DFT results

| Formula | Space group | Functional | Volume at 300 K from a machine-learned potential including vibrational effects [Å³ per atom] |
|---|---|---|---|
| Rh$_{3}$Ce$_{4}$ | I$\bar{4}$3d, #220 | a learned potential, at 300 K with vibrations, on a structure that the potential relaxed and DFT didn't | 24.34 |
| CaPt4Ge12 | Im-3 | a learned potential, at 300 K with vibrations, on a structure that the potential relaxed and DFT didn't | 18.94 |
| TaAlPt$_{2}$O$_{8}$ | Imm2, #44 | a learned potential, at 300 K with vibrations, on a structure that the potential relaxed and DFT didn't | 10.53 |
| PdLuAs | P6$_{3}$mc, #186 | a learned potential, at 300 K with vibrations, on a structure that the potential relaxed and DFT didn't | 18.81 |
| Tl$_{3}$Hg$_{4}$Pd$_{2}$Pr | I4/mmm, #139 | a learned potential, at 300 K with vibrations, on a structure that the potential relaxed and DFT didn't | 23.48 |
| Pt$_{6}$Li$_{5}$P$_{6}$ | Im$\bar{3}$m, #229 | a learned potential, at 300 K with vibrations, on a structure that the potential relaxed and DFT didn't | 14.97 |
| Ir5Zn2AlB2 | P4/mbm | a learned potential, at 300 K with vibrations, on a structure that the potential relaxed and DFT didn't | 12.59 |
| Ni$_{3}$MgSr$_{2}$N$_{3}$ | Amm2, #38 | a learned potential, at 300 K with vibrations, on a structure that the potential relaxed and DFT didn't | 16.18 |
| YBe4Al4P8 | P-3m1 | a learned potential, at 300 K with vibrations, on a structure that the potential relaxed and DFT didn't | 17.90 |
| Sc2Nb3Sn3B | P63/mcm | a learned potential, at 300 K with vibrations, on a structure that the potential relaxed and DFT didn't | 18.33 |
| HoPd4Ge3 | P4/mmm | a learned potential, at 300 K with vibrations, on a structure that the potential relaxed and DFT didn't | 17.20 |
| InPd$_{2}$Tb$_{2}$ | Immm, #71 | a learned potential, at 300 K with vibrations, on a structure that the potential relaxed and DFT didn't | 21.92 |